DFT results

With r²SCAN, we obtain for a neutral C interstitial in NbW2Mo8 (space group C2/m) (33-atom cell) a displacement d_max of the most displaced host atom of 0.331 Å.
Calculations on the neutral Li interstitial in Ga3AlP2As2 (space group Pm) (calculated in a cell of 32 atoms) with r²SCAN yield a displacement d_max of the most displaced host atom of 0.063 Å.
With HSE, we obtain for a neutral native P interstitial in In3AlP2Sb2 (space group Cmm2) (calculated in a cell of 32 atoms) a displacement d_max of the most displaced host atom of 1.077 Å.
With HSE, we obtain for a neutral native S interstitial in Sr3SSe2 (space group P-3m1) (calculated in a cell of 24 atoms) a displacement d_max of the most displaced host atom of 0.987 Å.
Calculations on a neutral native Tl interstitial in AgTlS (space group Pnma) (calculated in a cell of 24 atoms) with r²SCAN yield a displacement d_max of the most displaced host atom of 2.760 Å.
With r²SCAN, we obtain for a neutral F vacancy in Fr2KAgF6 (space group Fm-3m) (calculated in a cell of 30 atoms) a displacement d_max of the most displaced host atom of 0.278 Å.
With r²SCAN, we obtain for a neutral native Bi interstitial in CsRbCa2Bi2 (space group P4mm) (calculated in a cell of 24 atoms) a displacement d_max of the most displaced host atom of 1.465 Å.
Calculations on a neutral In interstitial in Y3Pt2AgIn3 (space group P31m) (27-atom cell) with r²SCAN yield a displacement d_max of the most displaced host atom of 2.414 Å.
With r²SCAN+D3(BJ), we obtain for a neutral native Sb interstitial in Sb8Te3 (space group C2/m) (calculated in a cell of 33 atoms) a displacement d_max of the most displaced host atom of 0.880 Å.
With r²SCAN, we obtain for a neutral native Te interstitial in ordered CdSe0.8Te0.2 (space group I-4) (calculated in a cell of 30 atoms) a displacement d_max of the most displaced host atom of 1.439 Å.
Calculations on the neutral O interstitial in TiMo3S8 (space group Pmm2) (calculated in a cell of 24 atoms) with r²SCAN+D3(BJ) yield a displacement d_max of the most displaced host atom of 0.626 Å.
Calculations on a neutral P vacancy in LaPSe (space group Pnma) (calculated in a cell of 24 atoms) with r²SCAN yield a displacement d_max of the most displaced host atom of 0.216 Å.
With r²SCAN, we obtain for a neutral Ge interstitial in BaMg4Ge3 (space group P4/mmm) (32-atom cell) a displacement d_max of the most displaced host atom of 0.095 Å.
With GGA-PBEsol, we obtain for a neutral He interstitial in Nb2SC MAX phase (space group P63/mmc) (32-atom cell) a displacement d_max of the most displaced host atom of 0.147 Å.
Calculations on a neutral Li interstitial in K2PdO2 (space group Cmc21) (30-atom cell) with r²SCAN yield a displacement d_max of the most displaced host atom of 0.487 Å.
Calculations on a neutral Si vacancy (next to 1 Ge, 1 Si and 2 Sn) in Sn3Ge3Si (space group Cm) (42-atom cell) with r²SCAN yield a displacement d_max of the most displaced host atom of 2.020 Å.
Calculations on the neutral H interstitial in ordered Zr0.75Ti0.25N (space group I4/mmm) (calculated in a cell of 32 atoms) with r²SCAN yield a displacement d_max of the most displaced host atom of 0.157 Å.
With r²SCAN, we obtain for a neutral Ge antisite on the Mo site (next to 2 Ti) in TiMo5Ge2 (space group P-4m2) (calculated in a cell of 32 atoms) a displacement d_max of the most displaced host atom of 0.071 Å.
With r²SCAN, we obtain for the neutral O interstitial in Ti2PtAl3 (space group Imma) (calculated in a cell of 24 atoms) a displacement d_max of the most displaced host atom of 0.111 Å.
With r²SCAN, we obtain for a neutral P antisite on the In site (next to 1 N) in In4NP3 (space group Pmm2) (calculated in a cell of 32 atoms) a displacement d_max of the most displaced host atom of 0.330 Å.
With r²SCAN, we obtain for a neutral Sc interstitial in Sc2Te3 (space group C2/m) (30-atom cell) a displacement d_max of the most displaced host atom of 0.061 Å.
Calculations on a neutral La vacancy in MgLa2CoC (space group P4/mmm) (30-atom cell) with r²SCAN yield a displacement d_max of the most displaced host atom of 3.155 Å.
Calculations on a neutral native O interstitial in TeP2O6F2 (space group P-3) (calculated in a cell of 33 atoms) with r²SCAN+D3(BJ) yield a displacement d_max of the most displaced host atom of 1.081 Å.
Calculations on a neutral Sb interstitial in In2PSb (space group Pm) (24-atom cell) with r²SCAN yield a displacement d_max of the most displaced host atom of 2.182 Å.
Calculations on a neutral native Cu interstitial in K2CuPbN6O12 (space group Fmmm) (calculated in a cell of 44 atoms) with GGA-PBEsol yield a displacement d_max of the most displaced host atom of 0.556 Å.
With r²SCAN, we obtain for a neutral Y interstitial in YPtSi (space group Pnma) (24-atom cell) a displacement d_max of the most displaced host atom of 0.688 Å.
Calculations on a neutral Nb interstitial in Mg2Nb2O7 (space group P-1) (44-atom cell) with HSE yield a displacement d_max of the most displaced host atom of 0.469 Å.
With r²SCAN, we obtain for the neutral He interstitial in K2FeO6I (space group Fm-3m) (calculated in a cell of 40 atoms) (remark: not the ground state) a displacement d_max of the most displaced host atom of 0.151 Å.
Calculations on a neutral O vacancy (4-fold site) in SrAlVO5 (space group C2/c) (calculated in a cell of 32 atoms) with r²SCAN yield a displacement d_max of the most displaced host atom of 0.444 Å.
Calculations on a neutral H interstitial in WN (space group Pm-3m) (48-atom cell) with r²SCAN yield a displacement d_max of the most displaced host atom of 0.158 Å.
Calculations on the neutral C interstitial in BaSr2Mg (space group C2/m) (calculated in a cell of 32 atoms) with r²SCAN yield a displacement d_max of the most displaced host atom of 0.396 Å.
Calculations on a neutral H interstitial in Ti2TaB6 (space group P-31m) (27-atom cell) with r²SCAN yield a displacement d_max of the most displaced host atom of 0.046 Å.